First-principles data

Formula & Symmetry & System & Method & Remark & Electron effective mass [m_e] \\
\hline
ordered AlP$_{0.5}$As$_{0.5}$ & R3m & under an applied pressure of 4 GPa & LDA & - & 0.30 \\
LaLuAl$_2$O$_6$ & I$\bar{4}$2m & +1% (001) biaxial strain & PBE+D4 & - & 0.67 \\
Ba$_2$CaTi$_3$O$_9$ & Cmmm & - & PBEsol & - & 0.56 \\
tritantalum pentanitride (Ta$_3$N$_5$) & Imm2 & - & r2SCAN & - & 1.51 \\
Al2AsSb & P-4m2 & -1% uniaxial strain along [100] & LDA & - & 0.16 \\
Li$_5$BiO & F$\bar{4}$3m & under an applied pressure of 2 GPa & r²SCAN+D4 & - & 0.09 \\
Ge$_2$Si & Imma & - & r2SCAN & - & 0.23 \\
Ba$_2$LaTaO$_6$ & R$\bar{3}$ & +4.5% (0001) biaxial strain & PBE & - & 0.72 \\
ScY$_2$Al$_2$N$_5$ & C2/m & - & PBE & - & 0.33 \\
ordered Sn$_{0.5}$Si$_{0.5}$O$_2$ & F222 & -2% (001) biaxial strain & PBE+D3(BJ) & - & 0.61 \\
TaNbN2 & C2 & -3.6% uniaxial strain along [100] & PBE & doubtful & 0.48 \\
Bi2Te2Se & - & sheet, +1.5% biaxial strain in its plane & PBE+rVV10L & - & 0.09 \\